[HSE] ordered PbS0.9Se0.1 (C2/m), neutral sulfur-site vacancy (site 3 of 5), 40-atom cell, from the pure elements: ΔE_f = 2.34 eV
[GGA-PBEsol] ScAuZnIn (F-43m), Hg substituting for Zn, 1 in 8: electronic density of states near the Fermi level (within about 0.4 eV) = 0.351 states/eV per atom
[GGA-PBEsol] Ti3Ir2NiIn2Al, (010) surface slab, about 13 Å thick (on the ordered crystal's own axes), with Mg for the outermost In (remark: doubtful: the average over energy may be far from the value at the Fermi level itself, and can even change the other way): electronic density of states near the Fermi level (within about 0.2 eV) = 0.863 states/eV per atom
[LDA] RuCoAl (Cmcm): electronic density of states near the Fermi level (within about 0.2 eV) = 1.127 states/eV per atom, spin polarization ratio near the Fermi energy = -11.88 %, largest atomic spin magnetic moment = 1.330 μ_B